Compound & Space group & Functional & Volume [A^3/atom] \\
\hline
rhombohedral Sr$_{2}$PtGe & R3m, rhombohedral & MACE-MPA-0 (machine-learned potential) & 33.3 \\
tetragonal MgCd$_{3}$S$_{4}$ & I-42m, tetragonal & r²SCAN-L & 24.7 \\